Task: estimate the r²SCAN result for H$_{2}$Rb$_{2}$S [C2/c].
Answer: mean Rb-site bond distance (CN = 18) 3.551 Å